DFT results

Calculations on a (100)-oriented surface of orthorhombic ordered Rb0.5Li0.5Br (Immm) (t_film = 4.3 Å) with DFT (PBEsol) yield an IP of 6.17 eV.
Calculations on a neutral Re vacancy in PuReB2 (Pnma) (32-atom cell, from the pure elements) with DFT (PBEsol) yield an E_form of 2.60 eV.
With DFT (r2SCAN), we obtain for a (001)-oriented surface of tetragonal CaMg4Ag2 (P42/mnm) (t_film = 11.3 Å) a surface formation energy of 0.86 J/m².
With r2SCAN+SOC, we obtain for orthorhombic Ta3MoW4B4 (Amm2) (remark: doubtful: it includes the strain energy of another functional's geometry) a ΔH_mix relative to TaWB (P4/mbm) and MoWB (P4/mbm) of -7.140 meV per atom.
Calculations on triclinic SrV4O10 (P-1) with DFT (r2SCAN) yield a unit-cell parameter a of 6.114 Å, a length of lattice vector b of 7.327 Å and a c of 8.967 Å.
With DFT (r2SCAN), we obtain for a chlorine atom occupying a nitrogen lattice site (Cl_{N}) in cubic boron nitride (F-43m) (on 1 of 16 sublattice sites) a R at 589 nm of 22.46 %, a RI at 589 nm of 1.752, a k (589 nm) of 1.210, a RI at 193 nm of 2.293 and a k (193 nm) of 0.117.
With TASK, we obtain for a neutral niobium-on-tellurium antisite defect (Nb_{Te}) in monoclinic NbTeBr3 (P2/c) (40 atoms per supercell) a total spin moment m_s of the cell of 1.001 μ_B and a maximum spin magnetic moment on a single atom of 0.949 μ_B.
With mBEEF, we obtain for a (100)-oriented surface of tetragonal CaNiSb2 (P4/nmm) (t_film = 10.8 Å) a theoretical E_gap of 0.00 eV.
With DFT (r2SCAN), we obtain for the (110) surface of TiVMoCo (F-43m) (4.2 Å film) a surface formation energy of 2.53 J/m².
Calculations on a (100)-oriented surface of monoclinic Ca2ScCu9 (C2/m) (t_film = 4.1 Å) with MACE-MPA-0 (machine-learned potential) yield a surface formation energy of 0.92 J/m².
Calculations on monoclinic Ca3Zn2Si4 (C2/m) with SOGGA yield a near-Fermi-level density of states (DOS, window half-width ≈ 0.2 eV) of 0.315 states/eV per atom.
Calculations on Mg2FeTaO6 (R3) with SOGGA (remark: not the ground state) yield a maximum spin magnetic moment on a single atom of 3.965 μ_B.